Relaxed structures from a DFT study of interstitial O near the interface of SiO2 on 4H-SiC(1-100)

They can include metastable forms and reference structures, such as a clean host or a free molecule. Learned potentials proposed many of the starting structures, and made any amorphous part.

A periodic cell (C80H4O69Si112), relaxed in r2SCAN:
265
Lattice="12.3112 0 0 0 10.0772 0 -0.1149 0.7693 25.09" pbc="T T T"
C 7.7 7.094 0.128
C 4.591 7.195 0.148
Si 4.475 5.281 0.164
C 1.501 7.16 0.23
H 3.037 10.02 0.171
Si 1.514 5.272 0.323
Si 10.909 5.085 0.352
C 10.751 6.974 0.359
C 6.045 4.594 0.946
Si 6.15 7.796 1.036
Si 6.134 2.707 1.089
Si 3.055 2.768 1.115
Si 3.056 7.758 1.128
C 6.174 9.668 1.14
Si 0.031 2.607 1.175
C 9.42 4.401 1.191
C 0.092 4.498 1.213
C 3.045 4.661 1.186
Si 9.199 7.673 1.177
Si 12.289 7.723 1.178
C 3.059 9.622 1.196
C 9.204 9.584 1.175
C 12.258 9.593 1.19
Si 9.298 2.58 1.27
Si 1.517 0.168 2.045
Si 4.611 0.208 2.011
C 1.572 2.056 2.038
C 4.592 2.105 1.983
C 7.669 2.075 2.04
Si 10.752 0.113 2.103
Si 7.681 0.168 2.072
C 10.823 1.988 2.117
Si 6.137 5.223 2.806
C 6.161 7.118 2.827
Si 3.064 5.237 2.946
Si 9.202 5.188 2.906
C -0.009 7.073 2.942
C 3.064 7.125 2.913
C 9.217 7.076 2.942
Si 0.007 5.173 2.962
Si 1.541 2.685 3.821
Si 4.599 2.703 3.782
Si 7.672 2.69 3.807
Si 10.775 2.666 3.847
C 4.619 4.594 3.776
C 7.652 4.579 3.766
C 10.752 4.557 3.81
Si 1.526 7.727 3.825
Si 4.616 7.743 3.771
Si 7.677 7.721 3.798
Si 10.76 7.697 3.835
C 1.516 9.614 3.824
C 4.612 9.632 3.792
C 7.682 9.609 3.834
C 1.541 4.575 3.855
C 10.752 9.579 3.862
Si -0.015 0.159 4.726
Si 3.067 0.17 4.695
Si 6.14 0.174 4.699
Si 9.217 0.159 4.728
C 0 2.057 4.724
C 3.074 2.067 4.695
C 6.135 2.068 4.679
C 9.217 2.059 4.711
Si 1.523 5.208 5.622
Si 4.608 5.215 5.565
Si 7.666 5.21 5.564
Si 10.75 5.199 5.593
C 1.522 7.102 5.609
C 4.61 7.112 5.561
C 7.676 7.103 5.577
C 10.756 7.088 5.608
Si -0.018 2.688 6.49
Si 3.061 2.691 6.469
Si 6.139 2.69 6.451
Si 9.219 2.687 6.486
C -0.029 4.577 6.499
C 3.073 4.582 6.492
C 6.133 4.578 6.455
C 9.21 4.577 6.471
Si -0.023 7.722 6.503
Si 3.07 7.728 6.478
Si 6.143 7.732 6.466
Si 9.216 7.724 6.485
C -0.02 9.61 6.5
C 3.059 9.617 6.476
C 6.142 9.619 6.474
C 9.221 9.613 6.5
C 4.604 2.064 7.326
C 1.514 2.065 7.361
C 7.674 2.065 7.352
C 10.76 2.072 7.396
Si 1.518 10.247 7.375
Si 4.601 10.246 7.352
Si 7.68 10.248 7.369
Si 10.759 10.249 7.395
Si 6.13 5.212 8.228
C 6.15 7.104 8.24
Si 3.065 5.21 8.281
Si 9.212 5.213 8.257
Si 12.268 5.211 8.283
C -0.033 7.104 8.29
C 3.069 7.105 8.268
C 9.215 7.107 8.265
Si 1.497 2.686 9.13
Si 4.603 2.693 9.081
Si 7.67 2.695 9.121
C 7.661 4.583 9.096
Si 4.627 7.72 9.142
C 4.603 9.604 9.121
C 7.685 9.621 9.145
Si 10.757 2.7 9.186
C 1.497 4.576 9.152
C 4.616 4.582 9.168
C 10.732 4.592 9.21
Si 1.519 7.73 9.154
Si 7.68 7.736 9.151
Si 10.734 7.735 9.185
C 1.508 9.617 9.157
C 10.76 9.624 9.176
C 3.062 2.037 9.917
C 6.117 2.059 9.962
C 9.201 2.068 10.024
Si 3.067 10.216 10.01
Si 6.134 10.252 9.996
Si 9.221 10.261 10.049
C -0.009 2.088 10.11
Si -0.02 10.26 10.085
Si 7.648 5.225 10.845
Si 1.484 5.226 10.923
C 1.519 7.117 10.935
C 4.665 7.104 10.932
C 7.682 7.123 10.94
Si 4.65 5.21 10.985
Si 10.719 5.248 11.021
C 10.711 7.14 10.998
Si 3.04 2.691 11.614
Si 6.07 2.668 11.716
C 3.034 4.579 11.749
Si 9.211 2.678 11.796
C 9.121 4.553 11.776
Si 3.11 7.688 11.78
Si -0.03 7.755 11.813
Si 6.174 7.793 11.835
C 3.076 9.559 11.796
C 6.139 9.666 11.765
C 9.221 9.684 11.842
Si -0.013 2.747 11.93
C 6.208 4.541 11.861
C -0.049 4.643 11.939
Si 9.174 7.807 11.885
C -0.022 9.618 11.883
C 1.614 2.041 12.648
C 4.519 2.082 12.595
C 7.606 2.11 12.634
C 10.736 2.081 12.718
Si 1.565 10.214 12.683
Si 4.592 10.268 12.656
Si 7.649 10.322 12.675
Si 10.76 10.286 12.797
O 8.699 4.939 13.149
O 3.274 6.917 13.237
O 12.24 7.103 13.319
Si 7.155 4.442 13.529
Si 2.98 5.325 13.458
O 6.378 7.49 13.467
O 8.965 7.559 13.521
Si 0.067 5.505 13.633
H 10.666 2.472 13.743
O 7.312 2.829 13.889
O 2.125 2.508 13.952
Si 3.768 2.766 14.128
H 4.624 9.811 14.062
O 1.552 5.233 14.204
O 1.701 9.706 14.212
O 7.605 9.721 14.193
O 4 4.396 14.329
Si 7.645 8.092 14.347
O 10.809 9.837 14.376
O 11.357 5.122 14.829
O 6.651 5.116 14.875
O 4.204 2.079 15.498
Si 1.732 9.014 15.666
O 2.761 7.753 15.751
O 7.62 7.834 15.946
Si 11.156 9.431 15.912
O 0.208 8.545 15.983
Si 11.288 4.704 16.393
Si 6.088 5.181 16.387
O 5.057 6.436 16.429
O 10.977 3.115 16.459
O 9.921 8.689 16.613
O 2.258 10.136 16.724
O 11.46 0.635 16.832
Si 3.969 7.546 16.826
Si 4.169 2.855 16.921
O 5.447 3.816 16.972
O 2.905 3.853 17.073
O 4.596 9.051 17.092
O 0.41 4.945 17.152
O 10.081 5.452 17.153
O 7.384 5.299 17.297
Si 8.467 8.388 17.256
Si 11.636 2.059 17.495
O 0.878 2.436 17.745
Si 3.554 10.176 17.709
Si 1.493 3.934 17.839
O 4.144 1.594 17.944
O 7.746 9.688 17.972
Si 8.747 5.572 18.071
O 3.255 7.11 18.22
O 8.632 7.189 18.37
O 10.951 2.198 18.948
O 3.117 9.616 19.168
O 8.793 4.451 19.262
O 1.79 4.347 19.371
Si 3.3 8.045 19.546
Si 7.983 10.268 19.511
O 9.554 9.845 19.633
O 7.838 1.845 19.828
O 4.777 7.858 20.155
O 11.698 8.211 20.314
Si 8.472 3.316 20.414
O 2.066 7.611 20.46
O 6.978 9.381 20.482
Si 11.206 2.211 20.552
Si 10.655 9.404 20.731
Si 1.167 4.36 20.862
O 0.142 3.12 21.012
O 0.353 5.761 21.04
O 11.48 0.69 21.059
Si 0.588 7.367 21.051
Si 6.084 8.123 21.055
O 9.842 2.848 21.151
O 6.901 6.721 21.168
O 7.663 4.21 21.565
O 2.4 4.146 21.929
O 9.685 8.913 21.914
Si 7.592 5.716 22.264
O 9.085 6.399 22.498
O 0.606 7.903 22.562
O 5.508 8.334 22.55
Si 9.366 7.894 23.089
O 2.939 8.947 23.091
Si 2.717 4.498 23.474
Si 1.412 8.773 23.636
Si 4.468 8.933 23.611
O 4.055 5.435 23.73
O 0.798 10.294 23.686
O 4.967 10.499 23.726
O 7.661 0.936 23.842
O 10.519 0.79 23.88
O 1.439 5.406 23.909
O 8.046 8.434 23.915
H 10.853 5.417 24.042
O 10.676 8.062 24.032
Si 6.184 1.126 24.531
Si 11.997 1.002 24.566
Si 9.098 1.138 24.598
O 2.867 3.256 24.554
O 5.973 2.741 24.702
O -0.075 2.62 24.779
Si 7.16 6.055 24.774
O 9.193 2.741 24.855
O 8.532 5.249 25.041

A periodic cell (C160H8O139Si224, charge +1, net moment 1 μB), relaxed in HSE06:
531
Lattice="12.3112 10.0772 0 -12.3112 10.0772 0 -0.1149 0.7693 25.09" pbc="T T T"
O -3.676 14.649 0.03
C 7.724 7.104 0.116
Si -4.675 5.163 0.194
Si 4.423 5.28 0.186
C -4.538 7.067 0.216
C -7.692 7.19 0.162
C 1.505 7.166 0.244
C 4.62 7.194 0.15
H -9.266 10.025 0.182
H 3.045 10.027 0.189
Si 4.56 15.35 0.179
Si 1.441 5.276 0.333
Si 1.552 15.367 0.341
C -1.595 17.047 0.339
C 1.494 17.257 0.251
Si -1.567 5.136 0.366
C -1.56 7.027 0.374
Si -1.387 15.157 0.373
C -6.323 14.668 1.016
Si 3.024 2.774 1.126
C -3.156 4.535 1.143
Si -9.239 7.763 1.144
Si -6.133 7.768 1.07
Si 3.055 7.763 1.144
Si 6.119 7.819 1.108
Si -6.196 12.771 1.123
Si 3.056 12.861 1.135
C 6.096 14.651 1.064
Si -0.019 2.641 1.177
Si -3.116 2.693 1.242
C -0.03 4.525 1.204
C 2.985 4.668 1.205
Si -3.084 7.743 1.222
Si -0.018 7.743 1.193
Si 9.204 7.757 1.228
C -9.257 9.629 1.207
C -3.092 9.635 1.209
C -0.044 9.614 1.211
C 3.06 9.625 1.211
C 9.191 9.635 1.189
C -6.126 9.655 1.17
C 6.172 9.673 1.174
Si 0.041 12.695 1.192
Si 6.112 12.771 1.154
C -2.89 14.502 1.217
C 0.114 14.592 1.222
C 3.089 14.753 1.201
Si -0.022 17.835 1.198
C -0.08 19.703 1.206
Si -3.02 12.668 1.293
C 1.53 2.077 2.038
Si -7.703 10.28 2.027
Si 4.594 10.29 2.045
C -7.744 12.181 1.996
C 4.571 12.18 2.019
C -1.566 2.068 2.088
Si -1.547 10.219 2.126
Si -10.803 10.264 2.053
Si -4.629 10.261 2.1
Si 1.521 10.258 2.065
Si 7.671 10.272 2.11
Si 10.727 10.256 2.113
C -1.484 12.093 2.127
C 1.575 12.147 2.056
C -4.65 12.17 2.063
C 7.646 12.159 2.079
Si -6.187 5.216 2.885
Si -3.124 5.204 2.93
Si 6.107 5.223 2.851
C -6.153 7.115 2.864
C 3.061 7.133 2.924
C 6.154 7.123 2.857
Si -3.106 15.281 2.933
C -0.026 17.168 2.944
C 3.063 17.213 2.927
Si -0.03 5.191 2.968
Si 3.036 5.245 2.962
C -3.093 7.097 2.966
C -0.017 7.09 2.953
Si 0.009 15.266 2.974
Si 3.07 15.325 2.964
C -3.109 17.177 2.95
Si -1.564 2.697 3.848
Si 1.518 2.7 3.823
C -4.659 4.589 3.812
C -1.581 4.582 3.831
C 4.593 4.601 3.794
Si -4.638 7.732 3.822
Si 1.517 7.739 3.837
Si 7.666 7.74 3.829
Si -7.697 7.752 3.792
Si 4.6 7.754 3.799
C -10.805 9.629 3.826
C -7.706 9.64 3.806
C 1.514 9.626 3.837
C 4.604 9.639 3.814
Si -7.729 12.785 3.793
Si -4.646 12.781 3.826
Si 1.537 12.776 3.836
Si 4.585 12.787 3.813
Si 7.661 12.781 3.841
C -4.666 14.673 3.779
C -1.559 14.655 3.821
C 4.603 14.676 3.818
Si -1.555 17.805 3.848
Si 1.524 17.821 3.831
C 1.512 4.589 3.855
Si -1.554 7.716 3.855
C -4.631 9.622 3.853
C -1.558 9.599 3.877
C 7.674 9.622 3.855
C 10.739 9.612 3.861
Si -1.539 12.762 3.861
C 1.54 14.668 3.863
Si -0.024 0.18 4.729
C -0.024 2.075 4.714
Si -9.253 10.259 4.7
Si -6.177 10.263 4.71
Si -3.096 10.252 4.741
Si -0.017 10.252 4.739
Si 3.057 10.259 4.714
Si 6.13 10.265 4.72
Si 9.21 10.257 4.745
C -9.257 12.155 4.694
C -6.188 12.157 4.683
C -3.098 12.152 4.716
C -0.004 12.15 4.73
C 3.063 12.153 4.713
C 6.123 12.155 4.698
C 9.206 12.151 4.724
Si -4.646 5.224 5.595
Si -1.572 5.218 5.609
Si 1.507 5.22 5.626
Si 4.593 5.223 5.579
C -7.707 7.123 5.575
C -4.638 7.115 5.595
C -1.559 7.105 5.622
C 1.516 7.114 5.614
C 4.603 7.12 5.574
C 7.67 7.114 5.591
Si -4.651 15.3 5.578
Si -1.563 15.293 5.603
Si 1.52 15.299 5.631
Si 4.599 15.304 5.594
C -1.562 17.185 5.609
C 1.515 17.194 5.609
Si -0.031 2.703 6.488
C -3.104 4.59 6.488
C -0.04 4.59 6.503
C 3.059 4.593 6.491
Si -6.172 7.744 6.477
Si -3.099 7.74 6.496
Si -0.026 7.737 6.512
Si 3.061 7.738 6.489
Si 6.136 7.743 6.477
C -9.26 9.629 6.476
C -6.174 9.632 6.478
C -3.092 9.628 6.506
C -0.023 9.624 6.507
C 3.054 9.627 6.485
C 6.136 9.629 6.483
C 9.217 9.627 6.506
Si -9.263 12.779 6.468
Si -6.181 12.778 6.454
Si -3.096 12.778 6.492
Si -0.023 12.78 6.497
Si 3.053 12.781 6.482
Si 6.131 12.78 6.467
Si 9.213 12.78 6.499
C -6.186 14.667 6.455
C -3.104 14.669 6.472
C -0.034 14.67 6.502
C 3.064 14.671 6.504
C 6.127 14.667 6.47
Si -3.1 17.817 6.494
Si -0.026 17.816 6.505
Si 3.064 17.818 6.484
C -0.027 19.703 6.497
C -7.717 12.153 7.319
C -4.643 12.155 7.347
C 4.597 12.152 7.33
C -1.557 2.085 7.395
C 1.503 2.076 7.352
Si -10.799 10.26 7.374
Si -7.717 10.259 7.352
Si -4.635 10.262 7.37
Si -1.556 10.264 7.399
Si 1.513 10.259 7.382
Si 4.594 10.259 7.359
Si 7.676 10.262 7.375
Si 10.755 10.264 7.398
C -1.556 12.163 7.394
C 1.507 12.154 7.363
C 7.669 12.154 7.355
C -6.164 7.117 8.242
C 6.146 7.114 8.24
Si -6.186 15.3 8.228
Si 6.126 15.302 8.238
Si -3.1 5.227 8.267
Si -0.048 5.223 8.286
Si 3.057 5.221 8.28
C -3.098 7.119 8.269
C -0.035 7.115 8.291
C 3.064 7.115 8.269
Si -3.101 15.303 8.258
Si -0.047 15.301 8.285
Si 3.059 15.3 8.288
C -3.098 17.196 8.264
C -0.036 17.194 8.285
C 3.064 17.194 8.268
Si 1.49 2.696 9.122
C -4.653 4.595 9.097
C 1.493 4.586 9.144
Si -7.687 7.732 9.14
Si -4.634 7.749 9.15
Si 4.624 7.731 9.141
Si 7.677 7.748 9.148
C -10.807 9.629 9.149
C -7.712 9.616 9.114
C -4.628 9.634 9.139
C 4.601 9.614 9.118
C 7.684 9.632 9.14
Si -7.715 12.781 9.073
Si -4.645 12.784 9.116
Si 1.492 12.774 9.129
Si 4.598 12.782 9.081
Si 7.667 12.785 9.122
C -4.653 14.671 9.087
C 1.492 14.665 9.148
Si -1.556 2.712 9.185
C -1.583 4.604 9.211
C 4.612 4.593 9.159
Si -1.58 7.747 9.185
Si 1.516 7.742 9.154
C -1.553 9.637 9.172
C 1.505 9.628 9.155
C 10.76 9.636 9.171
Si -1.557 12.79 9.184
C -1.583 14.682 9.205
C 4.612 14.671 9.168
Si -1.579 17.825 9.182
Si 1.516 17.82 9.151
C -9.255 12.123 9.901
C -6.199 12.147 9.947
C 3.058 12.123 9.908
Si -9.248 10.227 10.002
Si 3.065 10.227 10.005
Si -6.18 10.265 9.985
Si -3.093 10.275 10.041
Si 6.132 10.265 9.989
Si 9.22 10.275 10.041
C 6.113 12.147 9.954
C -3.114 12.158 10.012
C 9.199 12.158 10.015
C -0.011 2.096 10.1
Si -0.023 10.27 10.08
C -0.012 12.175 10.101
Si -0.019 20.347 10.079
Si -4.662 5.236 10.842
Si -4.663 15.312 10.835
Si 1.483 5.235 10.912
C -7.645 7.115 10.923
C -4.63 7.136 10.93
C 1.519 7.126 10.928
C 4.667 7.114 10.922
C 7.681 7.134 10.927
Si 1.482 15.313 10.914
C 1.518 17.204 10.925
Si 4.649 5.221 10.971
Si -1.595 5.258 11.017
C -1.602 7.151 10.989
Si -1.596 15.335 11.014
Si 4.65 15.299 10.978
C -1.601 17.229 10.985
Si -9.274 12.777 11.598
Si 3.038 12.779 11.603
C 3.035 4.588 11.73
C -6.172 9.682 11.749
Si -6.243 12.755 11.7
Si 6.069 12.755 11.706
C 3.034 14.666 11.734
C -3.192 4.567 11.78
Si 3.112 7.697 11.767
Si -6.136 7.808 11.822
Si -0.032 7.763 11.803
Si 6.177 7.808 11.821
C -9.235 9.57 11.782
C 3.078 9.57 11.781
C -3.09 9.7 11.829
C 6.139 9.681 11.751
C 9.223 9.698 11.826
Si -3.103 12.766 11.784
Si 9.211 12.766 11.787
C -6.105 14.627 11.841
C -3.194 14.645 11.775
C 6.208 14.628 11.849
Si -0.031 17.84 11.802
Si 3.111 17.775 11.766
Si -0.011 2.753 11.915
C -0.045 4.649 11.918
Si -3.139 7.823 11.868
C -0.022 9.627 11.871
Si -0.012 12.832 11.916
C -0.047 14.727 11.918
Si -3.137 17.9 11.864
C -0.016 19.704 11.874
C 1.616 2.054 12.64
Si -7.718 10.282 12.638
Si 4.592 10.283 12.641
C 1.615 12.131 12.64
C -7.796 12.171 12.577
C -4.708 12.204 12.624
C 4.516 12.172 12.582
C 7.605 12.203 12.626
C -1.573 2.089 12.701
Si -10.739 10.225 12.678
Si 1.567 10.226 12.665
Si -4.663 10.338 12.658
Si 7.65 10.337 12.657
C -1.576 12.17 12.701
Si -1.55 10.299 12.783
Si 10.764 10.295 12.777
O -3.619 4.945 13.133
O -3.622 15.024 13.126
O 3.284 6.924 13.217
O 3.278 17.003 13.217
O -0.079 7.102 13.302
O -0.079 17.179 13.3
Si 2.986 5.336 13.434
O -5.931 7.508 13.448
O 6.386 7.509 13.447
Si 2.983 15.415 13.437
O -3.346 7.573 13.497
Si -5.163 14.528 13.506
Si 7.152 14.524 13.513
O -3.341 17.648 13.492
Si 0.079 5.507 13.605
Si 0.077 15.585 13.606
H -1.639 2.476 13.727
H -1.644 12.558 13.726
O 2.122 2.53 13.919
O 2.121 12.599 13.923
O -5 12.917 13.86
O 7.316 12.913 13.864
H -7.679 9.831 14.043
H 4.629 9.83 14.046
Si -8.551 12.859 14.11
Si 3.759 12.86 14.114
O 1.561 5.251 14.176
O -10.576 9.726 14.21
O -4.707 9.733 14.171
O 1.712 9.705 14.186
O 7.611 9.733 14.17
O 1.558 15.327 14.178
O 3.997 4.406 14.308
Si -4.662 8.107 14.32
Si 7.657 8.108 14.317
O 10.825 9.835 14.347
O 3.993 14.485 14.311
O -1.494 9.854 14.359
O -5.687 5.117 14.848
O -0.925 5.087 14.794
O -5.692 15.204 14.838
O -0.925 15.167 14.798
O -8.124 12.173 15.481
O 4.189 12.181 15.487
Si 1.745 9.022 15.64
O 2.773 7.765 15.738
O 2.797 17.836 15.738
Si 1.768 19.095 15.657
O -4.672 7.836 15.913
O 7.656 7.843 15.91
Si -1.141 9.441 15.891
Si -1.118 19.509 15.875
O 0.222 8.559 15.958
O 0.242 18.624 15.952
Si -0.981 4.703 16.363
O 5.053 6.435 16.447
Si -0.986 14.772 16.365
Si -6.225 15.263 16.36
Si 6.102 15.251 16.372
O -1.313 3.123 16.471
O -7.235 6.426 16.457
O -1.312 13.191 16.46
O -2.375 8.701 16.59
O -2.348 18.778 16.591
O -10.021 10.114 16.742
O 2.275 10.153 16.679
Si -8.325 7.542 16.829
Si 3.963 7.548 16.829
O -0.831 10.716 16.814
O 11.516 10.723 16.768
Si -8.119 12.931 16.912
Si 4.183 12.939 16.918
O -6.838 13.888 16.947
O 5.468 13.887 16.964
O 2.946 3.862 17.106
O 0.446 4.946 17.125
O -2.183 5.489 17.08
O -7.684 9.037 17.092
O 4.591 9.047 17.107
O 2.932 13.942 17.111
O 0.433 15.016 17.144
O -2.2 15.55 17.073
O -4.884 5.273 17.24
Si -3.824 8.376 17.221
Si 8.51 8.382 17.214
O -4.908 15.388 17.233
Si -0.628 2.051 17.466
Si -0.645 12.132 17.484
O 0.915 2.446 17.721
Si -8.715 10.165 17.712
Si 3.547 10.185 17.687
O 0.905 12.513 17.731
Si 1.52 3.944 17.835
Si 1.509 14.011 17.849
O -4.554 9.659 17.947
O 7.789 9.679 17.927
O -8.124 11.661 17.922
O 4.163 11.666 17.925
Si -3.516 5.564 17.992
Si -3.533 15.643 17.981
O 3.223 7.124 18.212
O 3.247 17.203 18.215
O -3.657 7.168 18.321
O -3.639 17.251 18.314
O -1.296 2.118 18.927
O -1.315 12.255 18.942
O -3.42 4.414 19.147
O 3.054 9.642 19.132
O -3.462 14.478 19.125
O -9.118 9.617 19.184
O 1.779 4.361 19.373
O 1.774 14.414 19.39
Si 3.237 8.078 19.52
Si -4.339 10.231 19.481
Si 7.995 10.272 19.454
Si -8.986 8.039 19.551
O -2.773 9.823 19.645
O 9.548 9.819 19.647
O -4.478 11.893 19.746
O 7.878 11.926 19.729
O 4.708 7.921 20.148
O -7.517 7.778 20.157
Si -3.828 13.362 20.271
Si 8.544 13.372 20.293
O 2.003 7.649 20.435
O -0.674 8.206 20.395
O 6.939 9.442 20.417
O -0.624 18.266 20.352
Si -1.064 2.172 20.526
O -5.343 9.344 20.452
Si -1.102 12.294 20.545
O 2.071 17.731 20.469
Si -1.664 19.466 20.74
Si -1.697 9.424 20.774
Si 1.16 4.362 20.861
Si 1.175 14.434 20.887
O 0.162 3.1 21
O 6.906 6.797 20.968
Si 6.05 8.181 20.978
O 0.125 13.215 21.041
O -2.435 2.815 21.084
O 0.345 5.76 21.053
Si 0.556 7.368 21.074
Si -6.22 8.088 21.06
O 11.486 10.738 21.073
O -0.854 10.78 21.075
O -2.492 12.929 21.085
O 0.392 15.851 21.077
Si 0.608 17.456 21.073
O -5.384 6.706 21.246
O -4.677 14.305 21.343
O 7.766 14.289 21.421
O 2.375 4.158 21.948
O 9.667 8.913 21.934
O -2.682 9.011 21.979
O 2.408 14.221 21.958
Si -4.739 15.801 21.984
Si -4.524 5.67 22.161
O -3.084 6.445 22.358
O -3.281 16.463 22.396
O -6.827 8.359 22.528
O 5.53 8.372 22.503
O 0.622 7.889 22.591
O 0.608 18.003 22.586
Si -2.994 17.92 23.038
Si -2.954 7.902 23.084
O 2.951 8.945 23.115
O -9.369 8.982 23.142
O -5.574 15.821 23.391
Si 2.663 4.503 23.497
Si 2.755 14.585 23.497
Si 1.42 8.78 23.65
Si -7.826 8.939 23.625
Si 4.491 8.93 23.593
O -4.996 5.479 23.717
O -11.544 10.305 23.711
O 0.801 10.296 23.707
Si 1.416 18.877 23.657
O 3.97 5.465 23.765
O -7.324 10.498 23.757
O 4.973 10.492 23.752
O 4.112 15.486 23.764
O 1.364 5.377 23.938
O -4.318 8.243 23.939
O 8.014 8.347 23.946
O -1.782 10.912 23.919
O 10.49 10.914 23.915
O -4.631 10.976 23.888
O 7.644 10.99 23.878
O 1.491 15.518 23.926
H -1.625 5.487 24.046
O -1.676 8.11 24.063
H -1.487 15.501 24.056
O -1.743 18.111 24.061
Si -0.333 1.033 24.582
O 2.841 3.262 24.57
Si -0.299 11.097 24.588
Si -6.112 11.192 24.565
Si -3.202 11.25 24.629
Si 6.169 11.208 24.564
Si 9.07 11.28 24.615
O 2.868 13.345 24.581
O -6.322 12.805 24.74
O -0.107 2.646 24.787
O -0.06 12.713 24.8
O 5.96 12.81 24.763
O 9.095 12.894 24.835
O -3.146 12.858 24.868
Si -5.21 16.128 24.938
